Computed values

compound & space group & case & method & volume per atom [Å^3/atom] \\
\hline
IrPtNiSi3 & R3m & - & DFT-r2SCAN & 14.9 \\
trigonal Mg$_2$CdZn$_3$Te$_6$ & P3m1 & +1.6% biaxial strain in the (0001) plane & DFT-r2SCAN & 32.0 \\